DFT results

Formula & Space group & Functional & Result \\
\hline
CuIO$_6$Tl & P312, #149 & r2SCAN & volume 12.3 Å³ per atom \\
InRh$_2$Te$_3$ & P$\bar{3}$m1, #164 & r2SCAN & band centre from the Fermi level (filled shells, Te 5s) -11.36 eV; electrons per atom (filled shells, Te 5p) 4.0; band centre from the Fermi level (filled shells, Te 5p) -3.06 eV \\
In$_2$La$_3$Pd$_4$ & C2/m, #12 & r2SCAN & absorption of a small sphere in water (400 to 700 nm) 22 μm²/μm³; absorption of a small sphere in water (700 to 1350 nm) 6.3 μm²/μm³ \\
Ga$_4$YZr & I$\bar{4}$m2, #119 & r2SCAN & interband ε2 (3 eV) 16; interband ε2 (5 eV) 14 \\